With PET-OMat-S (machine-learned potential), we obtain for SnAl$_2$ (space group No. 180) a formation energy from the elements of 0.16 eV per atom.